Calculated properties

r2SCAN meta-GGA predicts that brittle cleavage on a (111) plane containing an interstitial helium layer in cubic Rh (metallic rhodium) in Fm-3m, cubic (4.0 He per nm² or 1 per 4 primitive cells of the plane, neutral cell, cut between atomic planes 2.19 Å apart, with He in the crystal before cleaving) (remark: r2SCAN probably overstates the clean faces' magnetism) has a Bader charge on He of -0.09 e, a closest He-Rh contact of 1.741 Å and an out-of-plane expansion at the sheet of 0.27 Å.